Computed values

| crystal | symmetry | case | theory | result |
|---|---|---|---|---|
| YSBr | Pmmn, No. 59 | - | HSE06 | computed Eg^dir 3.85 eV |
| Hg₂Cd₂ZnSe₅ | I4̄m2, No. 119 | sulfur in an interstitial position | r2SCAN+rVV10, against HSE06's band edges | EC − ED 0.45 eV; ionization energy of the deepest defect level, measured from the nearer band edge 0.33 eV |
| chalcopyrite In₀.₅Al₀.₅As (101) surface | - | - | r2SCAN | surface formation energy 0.9 J/m2 |
| Ca3GaGe3 | Imm2 | - | r2SCAN | rigidity modulus 37 GPa; tensile modulus 90 GPa |